At the r2SCAN+rVV10 level, the (10-10) surface of MoTe [P63/m] shows an E_vac − E_F of 5.12 eV.

At the r2SCAN+rVV10 level, the (010) surface of Cu2InTe3 [Cc] shows an E_vac − E_F of 5.26 eV.

According to r2SCAN+rVV10, the (01-12) surface of eta-Hf3N2 [R-3m] has an E_vac − E_F of 3.70 eV.

At the r²SCAN level, the β1-Cu3Al(211) surface shows an E_vac − E_F of 4.56 eV.

According to r2SCAN+rVV10, the Bi2Se(0001) surface [No. 164] has an E_vac − E_F of 4.64 eV.

At the r²SCAN level, the Pd3Al(211) surface [No. 221] shows an E_vac − E_F of 4.66 eV.

According to r2SCAN+rVV10, the Co2AuTe4(311) surface [No. 227] (spin polarization neglected) has an E_vac − E_F of 4.99 eV.

According to r²SCAN, the WFeB(103) surface [No. 62] has an E_vac − E_F of 4.54 eV.